## Co(0001) with a single adatom, reaction Co* + HCOOH(g) → Co(HCOO)(g) + 0.5 H2(g) at the added Co atom (originally bonded to 3 Co), 1.31 nm² cell
RPBE//r²SCAN+rVV10 results
remark: not checked against measurements
overall reaction energy per atom removed: 2.49 eV